1. clean ruthenium (0001) surface, reaction Ru(EtCp)2 → C14H17Ru* + H* (by C-H scission; Ru(EtCp)2 = bis(ethylcyclopentadienyl)ruthenium) at a full inhibitor layer of (dimethylamino)trimethylsilane (bound by SiMe3(NMe2) → SiC5H14N* + ½ H2; 1.9 per nm²), less one molecule per cell,, 1.57 nm² periodic slab model: r²SCAN+rVV10 (remark: not checked against measurements) adsorbed-product state energy with respect to the isolated reactants -1.36 eV